Calculated properties

When the gallium impurity atom on the (111) facet of Cu (#225) (unreconstructed, with the A step (close-packed, with a square microfacet), on the vicinal (557) surface with terraces 12.4 Å wide, one Ga per 7.6 Å of step, with Ga in place of a top-layer Cu atom in the terrace's middle) is calculated with DFT-PBEsol, the height above the unrelaxed terrace is 0.17 Å and the shortest Ga-Cu distance is 2.51 Å.